1. Ba3TiO5 (P-43m): DD-RSH-CAM calculated band gap 4.82 eV
2. InNbS3 (P2_1/m), on the lattice of AuNbS3: r2SCAN+D3(BJ) calculated band gap 0.00 eV